CaCoLaNbO₆ (Pc, No. 7) / HSE06 hybrid DFT / computed electronic band gap 3.9 eV
AuNiPSr (P4/nmm, No. 129) / HSE06 hybrid DFT / computed electronic band gap 0.0 eV
La2AgAl3 (P63/mmc) / r2SCAN meta-GGA / computed electronic band gap 0.0 eV
Ba₂CaO₄Sr (P2/m, No. 10) / r2SCAN meta-GGA / computed electronic band gap 2.8 eV
Rb2MnBrCl5 (I4mm) / r²SCAN+U+rVV10 / computed electronic band gap 0.9 eV
Ba6P3S (P21/c) / HSE06 hybrid DFT / computed electronic band gap 0.0 eV
Al₄As₄CdS (R3m, No. 160) / HSE06 hybrid DFT / computed electronic band gap 2.3 eV
Br₆LiNi₂ (C2/m, No. 12) / HSE06 hybrid DFT / computed electronic band gap 0.0 eV
Na3Tl3VBr8 (R-3m) / r²SCAN+U+rVV10 / computed electronic band gap 2.3 eV
Bi₄ClO₈Ta (P4/mmm, No. 123) / HSE06 hybrid DFT / computed electronic band gap 2.5 eV
Cr₂S₉V₄ (C2/c, No. 15) / HSE06 hybrid DFT / computed electronic band gap 0.4 eV
Cu₄Ga₃MgY₂ (P4̄m2, No. 115) / r2SCAN meta-GGA / computed electronic band gap 0.0 eV